- TiPd4Al3 (R-3m): r²SCAN Ti 3d partial density of states at the Fermi level per eV per Ti atom 1.57, Pd 4d partial density of states at the Fermi level per eV per Pd atom 0.24, Al 3p partial density of states at the Fermi level per eV per Al atom 0.30
- Pt<sub>2</sub>Fe<sub>3</sub> (Fdd2, No. 43): r²SCAN site-projected magnetic moment of Pt 0.43 μB
- AmK<sub>6</sub>O<sub>6</sub> (R-3, No. 148): r²SCAN per-atom electron population of the occupied O(2p) states 4.9, occupied O 2p band center relative to the valence band maximum -1.90 eV
- CrHoTeO<sub>6</sub> (P-31c, No. 163): HSE06 (remark: 4f moments left out) magnitude of the largest Cr magnetic moment within atomic spheres 2.45 μB
- Ca2PtGa10 (I4/mmm): r²SCAN ⟨q<sub>Bader</sub>⟩(Ca) 1.40 e, ⟨q<sub>Bader</sub>⟩(Pt) -1.41 e, ⟨q<sub>Bader</sub>⟩(Ga) -0.14 e
- CuHfY (Cmcm, No. 63): r²SCAN calculated band gap with SOC 0.00 eV
- Pt<sub>5</sub>Fe<sub>3</sub> (Cmmm, No. 65): r²SCAN d(log moment)/d(log volume) 0.37, B 229 GPa
- Ca2MnO3(PO4) (Cm): r2SCAN+U elastic stiffness constant C<sub>44</sub> 51.5 GPa, elastic stiffness constant C<sub>55</sub> 46.7 GPa, elastic stiffness constant C<sub>66</sub> 29.0 GPa, elastic stiffness constant C<sub>15</sub> 6.6 GPa, elastic stiffness constant C<sub>25</sub> 28.7 GPa, elastic stiffness constant C<sub>35</sub> 9.3 GPa
- Ga<sub>2</sub>Zn<sub>2</sub>YLa<sub>2</sub> (R-3m, No. 166): r²SCAN per-atom electron population of the occupied La(5d) states 2.5, DOS-weighted average of E − E<sub>F</sub> over occupied La 5d states -1.91 eV, per-atom electron population of the occupied La(4f) states 0.2, DOS-weighted average of E − E<sub>F</sub> over occupied La 4f states -1.09 eV, per-atom electron population of the occupied Y(4d) states 2.2, DOS-weighted average of E − E<sub>F</sub> over occupied Y 4d states -2.19 eV
- PuNiCe<sub>2</sub>S<sub>5</sub> (Cmc2<sub>1</sub>, No. 36): r²SCAN formation energy from the elements -1.96 eV atom⁻¹
- Ga<sub>2</sub>Au<sub>5</sub>Sr<sub>2</sub> (P4/mmm, No. 123): r²SCAN Sr 4d partial density of states at the Fermi level per eV per Sr atom 0.34, Au 5d partial density of states at the Fermi level per eV per Au atom 0.061, Ga 4s partial density of states at the Fermi level per eV per Ga atom 0.066, Ga 4p partial density of states at the Fermi level per eV per Ga atom 0.43
- Pd<sub>2</sub>CaP<sub>2</sub> (I4/mmm, No. 139): r²SCAN ρ × λ (worst axis) 16.2 ×10⁻¹⁶ Ω m²